Calculated properties

At the PBEsol on rescaled r2SCAN geometries level, an excess bromine atom in a-MoN (in one cell, at the most stable site, with nearby atoms Mo 2.51, Mo 2.52, Mo 2.60, N 2.64, Mo 2.67, N 2.72 Å away, without zero-point energy) (remark: not checked against measurements; a most stable site has a host atom moved to another place, and a lower one may have been missed; a learned potential made the glass) shows a solution energy at the most stable site (per atom, from Br2 gas) of 0.37 eV. According to HISS + one-dimensional multiphonon theory with HSE06 coupling, a hafnium–vacancy defect pair (Hf_Ga–V_Ga) in monoclinic Ga2O3 (on Ga bonded to 4 O at 1.84 Å on average and Ga bonded to 4 O at 1.84 Å on average, magnetization 1 μB per cell at charge -1 and 0 μB per cell at charge -2, not the lowest-energy form at charge -1) (remark: it has rearranged away from the named sites; one charge is never the lowest (negative U); such values missed their lab check badly, and real capture can be far faster) has a direct multiphonon capture cross-section at 300 K (electron capture at charge -1) of 1.5e-22 cm². According to r2SCAN ΔSCF on r2SCAN+rVV10 geometries, a Cl atom (in Cl3Mo; bonded to Mo) of reacted MoCl5 (split into Cl3Mo (on Si) and 2 × Cl (on Si)) on adsorbate-free Si(100) with buckled Si-Si dimers in a p(2×2) arrangement (0.85 nm⁻² coverage) (remark: its lab check passed, but had no case like this; other products may be lower) has a core-level Cl 2p3/2 binding energy (from the vacuum level of the adsorbate-free surface, calibrated to one measured line) of 202.93 eV. According to DFT (r2SCAN), an In atom (bonded to 5 O; to 6 O without the defect; 2.10 Å from the defect) at an O vacancy with one H 3.3 Å away (charge -1; as H on metal; the missing O was bonded to 3 In and 1 Zn; the metals nearest to the vacant site are In at 1.7 Å, In at 2.1 Å, In at 2.5 Å, In at 2.7 Å and Zn at 3.7 Å) in amorphous multicomponent oxide with In, Ga and Zn cations in a mole ratio of 3:1:2 (remark: such values missed their lab check, which had only other elements; a learned potential made the glass; it may ionize in a larger cell; metals trap two of the electrons, and in HSE06 such forms are almost never as stable as charge +1; the sign means little, as η is near 1) has a quadrupole coupling C_Q of ¹¹⁵In of 205 MHz and a field-gradient asymmetry η of 0.90. At the hybrid DFT (HSE06) level, Nb on C's site in C (space group Fd-3m) (charge 0, spin 1/2, about D2d symmetry, nucleus: C with 4 C at 1.53 to 1.55 Å, 4.39 Å from the atom with the most spin, mean of 8 alike) shows a principal ¹³C hyperfine value (smallest in size) of 1.86 MHz, a principal ¹³C hyperfine value (middle in size) of 1.93 MHz, a principal ¹³C hyperfine value (largest in size) of 2.60 MHz and a core-polarization part of the isotropic ¹³C hyperfine coupling of 0.03 MHz. At the r2SCAN+rVV10 level, the band of the rock of CH3 bonded to Ga (the 2nd highest in wavenumber of 3 such; 2 modes per cell) at the reacting site after the step GaMe3 → GaMe2* + Me* on bare Ir(111) (1.0 nm² cell) (remark: such values missed their lab check in r2SCAN+rVV10; the product may have lower forms) shows a harmonic wavenumber (intensity-weighted mean) of 690 cm-1 and a harmonic wavenumber with D in place of H of 523 cm-1. At the LAK with a full core hole on r2SCAN geometries level, an O atom (neighbours Ga at 1.95 Å (which has 4 O), Zn at 2.07 Å (3 O), Zn at 2.09 Å (5 O), In at 2.11 Å (4 O); 2.42 Å from the defect) at an O vacancy (charge 0; the missing O was bonded to 1 In, 1 Ga and 1 Zn; nearest metals Ga at 1.6 Å, Zn at 1.8 Å, In at 2.5 Å, Zn at 3.2 Å and Ga at 3.3 Å) in amorphous In-Ga-Zn oxide (In:Ga:Zn = 1:2:1) (remark: such values missed their lab check; a learned potential made the glass) shows a shift of the onset of the O K-edge absorption (relative to the same atom without the defect) of -1.27 eV and a shift of the centroid of the O K-edge absorption (relative to the same atom without the defect) of -0.34 eV. According to r2SCAN+rVV10, the W monomer on Ru(0001) with a quarter of the first-layer atoms replaced by Mg (remark: this method missed its lab check on metal adatoms; the slab's magnetism may be an artefact; the added element's arrangement is assumed) has an adsorption energy from the free atom (negative if bound) of -7.251 eV. According to LAK on r2SCAN geometries, an O atom (bonded to 1 In, 1 Ga and 1 Zn; 2.62 Å from the defect) at an O vacancy with one H 3.6 Å away (charge -1; as H on metal; the missing O was bonded to 1 In, 2 Ga and 1 Zn; the metals nearest to the vacant site are Ga at 1.3 Å, In at 1.7 Å, Zn at 2.7 Å, Ga at 3.1 Å and Zn at 3.3 Å) in amorphous In-Ga-Zn oxide (In:Ga:Zn = 2:1:3) (remark: such values missed their lab check; a learned potential made the glass; metals trap two of the electrons, and in HSE06 such forms are almost never as stable as charge +1) has a quadrupole coupling C_Q of ¹⁷O of 4.36 MHz. According to TASK, a Si dangling bond (backed by one Ge, one O and one Si) with Sb in place of the Si near the interface of HfO2/SiO2 on Si0.5Ge0.5(001) strained to Si (0.6 Å into the Si0.5Ge0.5 from interface 1, the upper (001) face of Si0.5Ge0.5 against SiO2) (remark: one site in one model; shallow levels aren't counted) has a stable charge with the Fermi level at the VBM of Si0.5Ge0.5 of 0.00 e and a stable charge with the Fermi level at the CBM of Si0.5Ge0.5 of -1 e. According to r2SCAN+rVV10//rev-vdW-DF2, the reaction CNH* → NH* + C* on Al/Cu-terminated η2-CuAl(001) (axes b < c < a) (remark: the same calculation in rev-vdW-DF2 missed its lab check; the surface itself rearranges) has an activation barrier from the adsorbed reactant of 1.31 eV. At the HSE06 on r2SCAN geometries (VASP) level, Li interstitial at the (111) ISF in AlSb (space group F-43m, No. 216) (defect charge of +1) (remark: not checked against measurements; uncertain by about 0.005 eV from the potential step across the fault) shows a segregation energy (on the lowest site in the fault, negative if bound, from the side of the polar fault on which the guest's energy is lower) of -0.012 eV.